Calculated properties

RPBE ΔSCF on r²SCAN+rVV10 geometries gives a Cl atom (bonded to Si) of intact adsorbed SiH2Cl2 on uncovered (110) face of tungsten (at a coverage of 0.88/nm²) (remark: its lab check passed, but had no case like this; at best metastable, as a reacted form is lower) a Cl 2p3/2 core-level binding energy relative to EF (calibrated against one experimental peak) of 199.12 eV. HSE06 ΔSCF on r²SCAN+rVV10 geometries gives a Cl atom (bonded to Si of the surface) of reacted BCl3 (split into BCl2 (on Si) and Cl (on Si)) on Si(111)-2×2 with adatoms plus rest atoms, clean (at a coverage of 0.65/nm²) (remark: its lab check passed, but had no case like this; the real surface's full reconstruction is left out; other products may be lower) a BE(Cl 2p3/2) relative to E_vac of the surface prior to adsorption (single-line experimental calibration) of 203.95 eV. r²SCAN ΔSCF on r²SCAN+rVV10 geometries gives a Cl atom (bonded to Al of the surface) of reacted SiMe2Cl2 (split into C2H6ClSi (on O) and Cl (on Al)) on bare α-Al2O3(0001) (coverage 0.73 per nm²) (remark: its lab check passed, but had no case like this; other products may be lower) a BE(Cl 2p3/2) relative to E_vac of the surface prior to adsorption (single-line experimental calibration) of 203.04 eV. HSE06 ΔSCF on r²SCAN+rVV10 geometries gives a Cl atom (bonded to Ta, and to Mg of the surface; one of 4 alike) of intact adsorbed TaCl5 on bare MgO(100) (coverage 0.71 per nm²) (remark: its lab check passed, but had no case like this; a bond of the surface opens) a BE(Cl 2p3/2) relative to E_vac of the surface prior to adsorption (single-line experimental calibration) of 203.60 eV. PBEsol ΔSCF on r²SCAN+rVV10 geometries predicts that a Cl atom (in ClMoO2; bonded to Mo) of reacted MoO2Cl2 (split into ClMoO2 (on O and Y) and Cl (on Y)) on fluorinated bixbyite Y2O3(111) surface (3.1 bridging F/nm²) (at a coverage of 0.52/nm²) (remark: its lab check passed, but had no case like this; other products may be lower) has a BE(Cl 2p3/2) relative to E_vac of the surface prior to adsorption (single-line experimental calibration) of 204.81 eV. r²SCAN ΔSCF on r²SCAN+rVV10 geometries predicts that a Cl atom (in Cl3Si; bonded to Si, and to Hf of the surface) of reacted SiCl4 (split into Cl3Si (on Hf and O) and Cl (on Hf)) on fluorinated monoclinic HfO2(001), with 7.6 bridging F per nm² (coverage 0.95 per nm²) (remark: its lab check passed, but had no case like this; one of several forms of this termination; the surface is metastable, as it has a lower form; other products may be lower) has a BE(Cl 2p3/2) relative to E_vac of the surface prior to adsorption (single-line experimental calibration) of 205.82 eV. PBEsol ΔSCF on r²SCAN+rVV10 geometries gives a Cl atom (bonded to Ga, and to Si of the surface; one of 2 alike) of intact adsorbed GaCl3 on bare CoSi2(111), ending in a Si-Co-Si trilayer (coverage 0.91 per nm²) (remark: its lab check passed, but had no case like this; partly dissociated, with a bond stretched by over 18%; at best metastable, as a reacted form is lower) a Cl 2p3/2 core-level binding energy relative to EF (calibrated against one experimental peak) of 198.73 eV. r²SCAN ΔSCF on r²SCAN+rVV10 geometries gives a Cl atom (in Cl4Ta; bonded to Ta) of the adsorbed product of the step TaCl5 → TaCl4* + Cl* on uncovered (111) face of rhodium (at a coverage of 1.01/nm²) (remark: its lab check passed, but had no case like this; the product may have lower forms) a Cl 2p3/2 core-level binding energy relative to EF (calibrated against one experimental peak) of 198.37 eV.